First-principles data

1. CaMnO2 (R-3m), on the lattice of EuMnO2: PBE max. atomic spin moment m$_{s}$ 4.472 μ_B
2. corundum vanadium sesquioxide, +3% shear, axes [11-20] and [1-100]: PBE max. atomic spin moment m$_{s}$ 1.051 μ_B; vs lab value: unstrained V2O3 (R-3c): ordered moment 1.2 μB (for V)
3. CoNi2TeO6 (R3), +4.5% shear strain between [11-20] and [0001]: PBE max. atomic spin moment m$_{s}$ 2.538 μ_B, shear stress 2.681 GPa
4. tetragonal CoZnO$_{2}$ (No. 115): AM05 max. atomic spin moment m$_{s}$ 2.226 μ_B